Within r2SCAN ΔSCF, an O atom (neighbours Ga at 1.85 Å (which has 4 O), In at 2.07 Å (5 O), Zn at 2.07 Å (5 O)) in low-density a-InGaZnO4 (ρ = 5.24 g/cm³) (pristine, quenched model 2) (remark: not checked against measurements; a learned potential made the glass) is found to have an O 1s core-level shift (CLS) from the mean O binding energy in the pristine film of -0.31 eV.
Within r2SCAN ΔSCF, an O atom (of a hydroxyl; neighbours In at 2.07 Å (which has 6 O), In at 2.21 Å (4 O), In at 2.54 Å (7 O); H at 0.973 Å; 0.97 Å from the defect) at interstitial H (charge -1; as a hydroxyl; nearest metals In at 2.4 Å, In at 2.5 Å, In at 2.8 Å, In at 2.9 Å and In at 2.9 Å) in amorphous 4:1:1 indium-gallium-zinc oxide (remark: a learned potential made the glass; it may ionize in a larger cell; metals trap two of the electrons, and in HSE06 such forms are almost never as stable as charge +1; includes a lasting rearrangement of the glass; without the cell's charged background, about 0.2 eV higher per unit of positive charge) is found to have an O 1s core-level shift (CLS) from the mean O binding energy in the pristine film of 1.58 eV.
Within LAK ΔSCF on r2SCAN geometries, an O atom (of a hydroxyl; neighbours In at 2.14 Å (which has 4 O), In at 2.25 Å (6 O), In at 2.40 Å (6 O); H at 0.990 Å; 0.99 Å from the defect) at interstitial H (charge +1; as a hydroxyl; nearest metals In at 2.6 Å, In at 2.7 Å, In at 2.8 Å, Ga at 2.8 Å and In at 3.0 Å) in amorphous In-Ga-Zn oxide (In:Ga:Zn = 3:1:1) (remark: a learned potential made the glass; without the cell's charged background, about 0.2 eV higher per unit of positive charge) is found to have an O 1s core-level shift (CLS) from the mean O binding energy in the pristine film of 1.86 eV.
Within HSE06 ΔSCF on r2SCAN geometries, an O atom (of a hydroxyl; neighbours In at 2.22 Å (which has 5 O), In at 2.30 Å (6 O), In at 2.45 Å (6 O); H at 0.986 Å; 0.99 Å from the defect) at interstitial H (charge +1; as a hydroxyl; nearest metals In at 2.6 Å, Ga at 2.6 Å, In at 2.6 Å, Ga at 2.6 Å and In at 2.9 Å) in amorphous 2:1:1 indium-gallium-zinc oxide (remark: a learned potential made the glass; includes a lasting rearrangement of the glass; without the cell's charged background, about 0.2 eV higher per unit of positive charge) is found to have an O 1s core-level shift (CLS) from the mean O binding energy in the pristine film of 1.26 eV.
A vacancy of O in α-quartz SiO2 [P3221] (charge 0, atom: O with 2 Si at 1.61 Å, 3.5 Å from the defect) was studied in r2SCAN ΔSCF (remark: such values missed their lab check), where its O 1s core-level shift (CLS) referenced to the ideal bulk crystal equals -0.10 eV, its O 1s initial-state CLS vs. defect-free bulk equals -0.10 eV and its screening contribution to the O 1s binding-energy shift with respect to the pristine crystal equals 0.00 eV.
Interstitial F next to interstitial H in bixbyite In2O3 [Ia-3] (charge 0, atom: O with 1 H at 0.98 Å, 3 In at 2.13 to 2.25 Å, 1 F at 2.51 Å and 2 O at 2.64 to 2.65 Å, 1.0 Å from the defect) was studied in PBEsol ΔSCF on r2SCAN geometries (remark: such values missed their lab check), where its O 1s core-level shift (CLS) referenced to the ideal bulk crystal equals 1.37 eV.
An O atom (bonded to 3 Al at 1.73 to 1.96 Å; 5.4 Å into the amorphous Al2O3 from the interface) in a stack of amorphous Al2O3 on an amorphous InGaZn4O7 substrate was studied in PBEsol ΔSCF on HSE06 geometries (remark: atoms' shifts narrowly missed their lab check; one small model of the interface; includes this model's interface dipole), where its ΔE_B(O 1s) referenced to the average line position inside the a-InGaZn4O7 layer equals 0.59 eV, its initial-state shift ΔE_B of the O 1s level relative to its mean in the interior of the amorphous InGaZn4O7 equals -0.86 eV and its final-state contribution to the O 1s core-level shift relative to the mean line inside the amorphous InGaZn4O7 equals 1.45 eV.
The (O_i–H_i) defect complex in β-Ga2O3 (charge +1, on the O site with 3 Ga at 1.84 to 1.94 Å, atom: O with 1 H at 1.02 Å, 3 Ga at 1.95 to 2.11 Å and 1 O at 2.39 Å, 1.0 Å from the defect) was studied in HSE06 ΔSCF on r2SCAN geometries (remark: such values missed their lab check), where its O 1s binding energy shift with respect to the corresponding site in the pristine bulk equals 2.08 eV and its O 1s core-level shift with respect to the site-averaged pristine bulk value equals 1.85 eV.
Within r2SCAN ΔSCF on r2SCAN+rVV10 geometries, an O atom (bonded to H and C, and to Ti of the surface) of intact adsorbed iPrOH on hydroxyl-covered anatase TiO2(001) with a terminal OH density of 4.7 × 10¹⁴ cm⁻² (surface coverage 0.78 nm⁻²) (remark: not checked against measurements; the real surface's full reconstruction is left out) is found to have a core-level O 1s binding-energy shift (relative to O bonded to H and C in gaseous iPrOH) of 0.32 eV, an initial-state part of the O 1s shift (relative to O bonded to H and C in gaseous iPrOH) of 2.25 eV and a final-state (screening) part of the O 1s shift (relative to O bonded to H and C in gaseous iPrOH) of -1.93 eV.
A vacancy of Hf next to interstitial H in monoclinic HfO2 [P21/c] (charge -1, atom: O with 1 H at 0.97 Å and 2 Hf at 2.07 to 2.14 Å, 1.0 Å from the defect) was studied in PBEsol ΔSCF on r2SCAN geometries (remark: such values missed their lab check), where its O 1s binding energy shift with respect to the corresponding site in the pristine bulk equals 1.15 eV and its O 1s core-level shift with respect to the site-averaged pristine bulk value equals 0.91 eV.
An O atom (neighbours Zn at 2.00 Å (which has 4 O), Zn at 2.04 Å (4 O), Zn at 2.05 Å (4 O), In at 2.11 Å (4 O)) in amorphous 4:2:3 indium-gallium-zinc oxide (pristine, quenched model 4) was studied in LAK ΔSCF on r2SCAN geometries (remark: not checked against measurements; a learned potential made the glass), where its O 1s core-level shift (CLS) from the mean O binding energy in the pristine film equals 0.20 eV.
Within RPBE ΔSCF on r2SCAN+rVV10 geometries, an O atom (in MoO2; bonded to Mo, and to 2 Al of the surface; one of 2 alike) of the adsorbed product of the step MoO2Cl* → MoO2* + Cl* (earlier: MoO2Cl2 dissociates at its bond to Cl) on bare Al(111) slab (surface coverage 0.91 nm⁻²) (remark: not checked against measurements; the product may have lower forms) is found to have an O 1s binding energy plus the adsorbate-free surface's work function minus the 1s binding energy of O bonded to Mo in gaseous MoO2Cl2 of -4.16 eV.
Within r2SCAN ΔSCF, an O atom (neighbours Ga at 1.85 Å (which has 4 O), Zn at 1.98 Å (5 O), In at 2.07 Å (4 O)) in amorphous 2:3:1 indium-gallium-zinc oxide (pristine, quenched model 2) (remark: not checked against measurements; a learned potential made the glass) is found to have an O 1s core-level shift (CLS) from the mean O binding energy in the pristine film of 0.62 eV.
An O atom (bonded to 3 Hf at 2.06 to 2.15 Å; 3.7 Å from the defect's centre; 2.6 Å into the amorphous HfO2 from the interface) at an O vacancy (charge 0; 4.2 Å into the amorphous HfO2 from the interface) in a stack of Si(001)–HfO2 interface was studied in HSE06 ΔSCF (remark: atoms' shifts narrowly missed their lab check; one small model of the interface), where its change in the same atom's O 1s binding energy on introducing the defect equals -0.10 eV.
Within r2SCAN ΔSCF on HSE06 geometries, an O atom (bonded to 2 Si at 1.65 to 1.75 Å with an angle of 142°; 2.5 Å from the defect's centre; 2.1 Å into the Si from the interface) at a regular Si-Si bond with added H (charge -1; 1.6 Å into the Si from the interface) in a stack of SiO2 on (001) silicon (model 2) (remark: atoms' shifts narrowly missed their lab check; one small model of the interface; includes this model's interface dipole) is found to have an O 1s core-level shift with respect to the mean binding energy in the interior of a-SiO2 without the defect of -2.65 eV.
Within PBEsol ΔSCF on HSE06 geometries, an O atom (bonded to 1 Ga at 1.85 Å, 1 Zn at 2.04 Å and 1 In at 2.05 Å; 2.5 Å from the defect's centre; 2.7 Å into the amorphous InGa3Zn2O8 from the interface) at an O vacancy (charge +2; 4.1 Å into the amorphous InGa3Zn2O8 from the interface) in a stack of amorphous HfO2 on an amorphous InGa3Zn2O8 substrate (remark: atoms' shifts narrowly missed their lab check; one small model of the interface; includes a wider rearrangement of the stack; atoms move off their sites) is found to have a change in the same atom's O 1s binding energy on introducing the defect of 0.94 eV, an O 1s ΔBE, initial-state part (with defect minus without, same atom) of 1.16 eV and a final-state term of ΔE_B(O 1s) relative to the same atom in the defect-free model of -0.22 eV.
Within HSE06 ΔSCF, an O atom (bonded to 3 Al at 1.81 to 1.98 Å; 4.8 Å from the defect's centre; 1.0 Å into the amorphous Al2O3 from the interface) at an O vacancy (charge 0; 2.0 Å into the amorphous Al2O3 from the interface) in a stack of amorphous Al2O3 on an amorphous InGaZnO4 substrate (remark: atoms' shifts narrowly missed their lab check; one small model of the interface; includes a wider rearrangement of the stack) is found to have a change in the same atom's O 1s binding energy on introducing the defect of 1.17 eV.
Within PBEsol ΔSCF on r2SCAN+rVV10 geometries, an O atom (in ClMoO2; bonded to Mo; one of 2 alike) of the adsorbed product of the step O-H* + MoO2Cl2 → O-MoO2Cl* + HCl on AlN(10-10) surface with every topmost Al capped by one OH and every topmost N by one H (surface coverage 1.08 nm⁻²) (remark: not checked against measurements; the surface is metastable, as it has a lower form; the product may have lower forms) is found to have a ΔBE(O 1s) vs. O bonded to Mo in MoO2Cl2(g) of -2.74 eV.
Within PBEsol ΔSCF on HSE06+D3(BJ) geometries, an O atom (bonded to 4 Hf at 2.06 to 2.30 Å; 5.9 Å into the amorphous HfO2 from the interface) in a stack of amorphous HfO2 on monolayer WS2 (remark: atoms' shifts narrowly missed their lab check; one small model of the interface) is found to have a ΔE_B(O 1s) referenced to the average line position inside the a-HfO2 layer of 0.31 eV, an initial-state shift ΔE_B of the O 1s level relative to its mean in the interior of the amorphous HfO2 of 0.24 eV and a final-state contribution to the O 1s core-level shift relative to the mean line inside the amorphous HfO2 of 0.07 eV.
An O atom (neighbours Ga at 1.81 Å (which has 4 O), Ga at 1.86 Å (4 O), In at 2.15 Å (6 O); 3.2 Å from the defect) at an O vacancy holding one H (charge +1; as H on metal; the missing O was bonded to 1 In and 2 Ga; nearest metals Ga at 1.7 Å, In at 2.2 Å, Ga at 2.8 Å, In at 3.4 Å and Ga at 3.6 Å) in amorphous InGaO_x (In/Ga = 1/1) was studied in LAK ΔSCF on r2SCAN geometries (remark: not checked against measurements; a learned potential made the glass; includes a lasting rearrangement of the glass; without the cell's charged background, about 0.2 eV higher per unit of positive charge), where its O 1s core-level shift (CLS) from the mean O binding energy in the pristine film equals 0.59 eV.
Within LAK ΔSCF on r2SCAN geometries, an O atom (neighbours Ga at 1.84 Å (which has 4 O), In at 2.03 Å (5 O), Zn at 2.13 Å (5 O); 2.58 Å from the defect) at interstitial H (charge -1; as H on metal; nearest metals Zn at 1.7 Å, In at 1.8 Å, Ga at 2.8 Å, In at 3.2 Å and Zn at 3.2 Å) in amorphous 1:3:2 indium-gallium-zinc oxide (remark: not checked against measurements; a learned potential made the glass; the structure isn't a minimum in HSE06; usually not the lowest form at this charge; without the cell's charged background, about 0.2 eV higher per unit of positive charge) is found to have an O 1s core-level shift (CLS) from the mean O binding energy in the pristine film of -0.33 eV.
Within PBEsol ΔSCF on r2SCAN geometries, an O atom (bonded to 1 Al at 1.87 Å and 3 Mo at 2.06 to 2.29 Å; 2.9 Å from the defect's centre; 1.4 Å outside the electrode's outer plane) at interstitial H (1.1 Å outside the electrode's outer plane) in a stack of amorphous Al2O3 between Mo(110) electrodes with 6.2 more O per nm² (remark: atoms' shifts narrowly missed their lab check; one small model of the interface; the stack has a lower, rebuilt form; the shift's zero is unsure by a few tenths of an eV) is found to have a ΔBE(O 1s) vs. the defect-free a-Al2O3 average at 3–5.5 Å from the metal of -0.92 eV, an initial-state contribution to the O 1s core-level shift relative to the average line 3 to 5.5 Å from the metal in defect-free amorphous Al2O3 of 0.63 eV and a total minus initial-state O 1s binding-energy shift, both referenced to the average 3–5.5 Å from the metal in amorphous Al2O3 without the defect of -1.55 eV.
Within HSE06 ΔSCF on r2SCAN geometries, an O atom (neighbours Zn at 1.93 Å (which has 3 O), In at 2.07 Å (4 O), In at 2.10 Å (6 O); 2.83 Å from the defect) at an O vacancy holding one H (charge -1; as H on metal; the missing O was bonded to 3 In and 1 Zn; nearest metals In at 1.9 Å, Zn at 2.3 Å, In at 2.3 Å, In at 2.5 Å and In at 3.7 Å) in amorphous In-Ga-Zn oxide (In:Ga:Zn = 5:1:3) (remark: not checked against measurements; a learned potential made the glass; it may ionize in a larger cell; metals trap two of the electrons, and in HSE06 such forms are almost never as stable as charge +1; without the cell's charged background, about 0.2 eV higher per unit of positive charge) is found to have an O 1s core-level shift (CLS) from the mean O binding energy in the pristine film of -0.78 eV.
An O atom (neighbours In at 2.09 Å (which has 4 O), In at 2.13 Å (4 O), In at 2.26 Å (6 O), In at 2.34 Å (6 O); 2.61 Å from the defect) at an O vacancy (charge +2; the missing O was bonded to 3 In and 1 Zn; nearest metals Zn at 2.5 Å, In at 2.6 Å, In at 2.7 Å, In at 2.7 Å and In at 3.0 Å) in amorphous In-Zn oxide (In:Zn = 5:1) was studied in HSE06 ΔSCF on r2SCAN geometries (remark: not checked against measurements; a learned potential made the glass; without the cell's charged background, about 0.2 eV higher per unit of positive charge), where its O 1s core-level shift (CLS) from the mean O binding energy in the pristine film equals 0.84 eV.